DFT results

[SevenNet-0 (machine-learned potential)] LaYTaNbO8 (space group C2): incompressibility = 124 GPa
[HSE] CsRb2Cr3Se6 (space group Cm): incompressibility = 46 GPa
[r²SCAN] SiGeC2 (space group Pmn21): incompressibility = 193 GPa
[PET-OMAD-S+D3(BJ) (machine-learned potential)] RhTeBr (space group C2/m) (remark: doubtful: it relaxed to a cell whose proportions differ from the given one's by over 8%): incompressibility = 56 GPa
[r²SCAN] RhTiAs (space group F-43m): incompressibility = 171 GPa
[GGA-PBEsol] ZnNi2PdSc4 (space group R-3m): incompressibility = 110 GPa
[PET-OMat-S (machine-learned potential)] SrRbCl3 (space group Pnma): incompressibility = 19 GPa
[r²SCAN] CaSrAs2P4 (space group P1): incompressibility = 50 GPa
[GGA-PBEsol] Sc5GeSe5 (space group C2/m): incompressibility = 73 GPa
[GGA-PBEsol] GaNb (space group I41/amd): incompressibility = 171 GPa
[GGA-PBEsol] Zr2NbCN2 (space group I4/mmm): incompressibility = 279 GPa
[PET-MAD-S 1.6 (machine-learned potential)] MoZr2Mg (space group P4/mmm): incompressibility = 70 GPa
[GGA-PBEsol] Sr2AsCl (space group R-3m): incompressibility = 31 GPa
[EAM (force field)] NiPt7Cu (space group Imm2): incompressibility = 267 GPa
[PET-OMat-S (machine-learned potential)] Fe3Ru6Ti2HfC3 (space group C2/m): incompressibility = 242 GPa
[PET-OMAD-S (machine-learned potential)] LaYAgCu (space group F-43m): incompressibility = 64 GPa
[PET-OMat-S (machine-learned potential)] VTi2C3 (space group I4/mmm): incompressibility = 259 GPa
[r²SCAN] HgZn2Co3Zr3 (space group Amm2) (remark: doubtful): incompressibility = 130 GPa
[GGA-PBEsol] Cu3Ag2Pt (space group Pmmm): incompressibility = 164 GPa
[SevenNet-l3i5 (machine-learned potential)] SnNi2Y2 (space group P4/mbm): incompressibility = 88 GPa
[PET-OMat-S (machine-learned potential)] FeZrHf5As2 (space group Amm2): incompressibility = 129 GPa
[GGA-PBEsol] Ni5RuTa2 (space group Cmmm): incompressibility = 254 GPa
[PET-OMAD-S (machine-learned potential)] GaAgPdPt (space group P4mm): incompressibility = 161 GPa
[MACE-MPA-0 (machine-learned potential)] Al3Ga3ScN7 (space group R3m): incompressibility = 221 GPa
[rVV10] Pb3GeSe4 (space group C2/m): incompressibility = 27 GPa
[GGA-PBEsol] Ga5IrZr3 (space group P-62m): incompressibility = 141 GPa
[r²SCAN] Cd3MgS3Se (space group Pmmm): incompressibility = 79 GPa
[GGA-PBEsol] ZnRhY (space group P-62m): incompressibility = 112 GPa
[PET-MAD-S 1.6 (machine-learned potential)] Sn2Ga2Au5 (space group P-1): incompressibility = 81 GPa
[GGA-PBEsol] Pt2IrLa3 (space group C2/m): incompressibility = 97 GPa
[PET-OMat-S (machine-learned potential)] Ga8P4AsNSb2 (space group Cm): incompressibility = 63 GPa
[rVV10] Zr3S2Te4 (space group P3m1): incompressibility = 31 GPa